formula  symmetry  method  remark  energy of formation [eV/atom]
BiSeCl  P63mc  SCAN+rVV10  -  -0.68
AgGaSSe  R3m  vdW-DF-cx  doubtful: it includes the strain energy of another functional's geometry  -0.05
CuPdPtSn  #119  r²SCAN+SOC  -  -0.37
Mg6O8Ti  #225  r²SCAN+rVV10  -  -3.14
Re2S5TeW  #156  HSE06+D3(BJ)  -  -0.52
CdSe3TeZn3  #25  r²SCAN+rVV10  doubtful: it includes the strain energy of another functional's geometry  -0.70
LaP2Pt2Sr  #164  LDA  -  -1.30
Ga3InO8Zn2  #166  RPA@r²SCAN  -  -1.99
CuNi2Zr  #123  MACE-MPA-0 (machine-learned potential)  -  -0.24
BiF6Rh  #148  N12  doubtful: it includes the strain energy of another functional's geometry  -2.06
SnGe5Si2  I-4  HSE06  doubtful: it includes the strain energy of another functional's geometry  0.04
Cr5Mo3  #123  r2SCAN  -  0.24
TaTiW2  #6  PBEsol  -  -0.04
AlAs4Ga2In  #160  r²SCAN+D3(BJ)-ATM  doubtful: it includes the strain energy of another functional's geometry  -0.45
InLuS2  #194  HSE06  -  -1.53
Ag3Au3Zn4  #12  SG4  -  -0.16
TaTiW  #38  r2SCAN  -  -0.01
Ga2PTi3Zr3  #189  r²SCAN+SOC  -  -0.83
Ge2NbSb2Zr  #99  MACE-MPA-0 (machine-learned potential)  -  -0.48
Co6MnSi4V  #12  r2SCAN  -  -0.41
Ga3PAs2  Imm2  LDA  -  -0.35
Al2NbTi2  #38  r²SCAN+rVV10  -  -0.27
Cs4H4S2SeTe  #8  HSE06  -  -0.78
AlCu4Pt  #216  r2SCAN  -  -0.17
TiIrPtNi  Pmmm  PBEsol  -  -0.72
TlCu2Bi  Pmmn  HSE06  -  0.12
K6OSI2  Fm-3m  SCAN+rVV10  -  -1.48
Ga7AlN8  R3m  PBEsol  -  -0.69
B2Ga2NSr  #139  PBEsol  -  -0.41
Pb4ZnS4Se  R3m  r²SCAN+rVV10  -  -0.67
SrPbCu4O4  I-4m2  HSE06  -  -1.03
Hf2MoPt  #225  PBEsol  -  -0.65